First-principles data

crystal & system & method & remark & result \\
\hline
In-doped, O-deficient tetragonal HfO2 (P42/nmc) with In on 6.25% of cation sites and compensating vacancies on 1.56% of O sites & epitaxially strained to the (111) plane of the polar phase at -2% biaxial strain, in its own lowest-energy orientation, single Hf30In2O63 SQS & r²SCAN & not checked against measurements; the tetragonal cell is distorted, and is tetragonal only on average & orientationally averaged ε_∞ 4.56 \\
one Pd atom on suspended single-layer 1H-WSe2 with a vacancy cluster of one W plus its six nearest-neighbour Se atoms & - & r²SCAN+rVV10 & this method missed its lab check; the empty opening is metastable & binding energy at the most stable site, relative to the free atom (positive = bound) 5.26 eV; penetration transition-state energy vs. free atom -5.14 eV; ΔE at the most stable site vs. bulk Pd -0.82 eV; transition-state energy for passing through the sheet, relative to bulk Pd -0.71 eV; ΔE_min (ref. adatom on pristine sheet) -3.00 eV; relative energy of the pass-through transition state (zero: adatom on pristine sheet) -2.89 eV \\